DFT results

| Formula | Case | Method | Remark | Result |
|---|---|---|---|---|
| solid Sn(tBu)2(OAc)2 | molecular crystal, space group P21/c, 4 formula units per primitive cell | r2SCAN+rVV10//rev-vdW-DF2 | the same calculation in rev-vdW-DF2 missed its lab check on differences between like compounds; melting and decomposition are ignored | log10(p_vap/Pa) at 25 °C -2.0; log10(p_vap/Pa) at 50 °C -0.5; log10(p_vap/Pa) at 100 °C 1.9; log10(p_vap/Pa) at 150 °C 3.7; T_sub at a vapor pressure of 1 Torr 380 K |
| solid Mg4(OiPr)4(Me)4 | crystalline molecular solid, P2/c symmetry, primitive-cell Z = 2 | rev-vdW-DF2 | this method missed its lab check on differences between like compounds; melting and decomposition are ignored; this method overstates metal-organics' vapor pressures, on average over tenfold; this functional's sublimation energies depend on the pseudopotentials | log10(p_vap/Pa) at 25 °C -5.4; log10(p_vap/Pa) at 125 °C 0.5; log10(p_vap/Pa) at 175 °C 2.5; log10(p_vap/Pa) at 225 °C 4.1; T_sub at a vapor pressure of 1 Torr 438 K |